Calculated properties

1. chlorine at the coincidence-lattice interface of iridium (111) with the oxygen-terminated (0001) face of α-quartz SiO$_2$, lowest-energy site, one solute atom per 0.83 nm², 13:4 surface unit cell match, twist angle 13.9°, SiO$_2$ strain -0.4% and -0.4%: DFT (r2SCAN) (remark: an idealized interface, with no sites tried inside the SiO2; the partner has distorted) nearest Ir neighbor distance of the Cl solute 2.33 Å, nearest O neighbor distance of the Cl solute 2.74 Å, net Bader charge of the Cl solute -0.34 e, Voronoi volume of the Cl solute 17.6 Å^3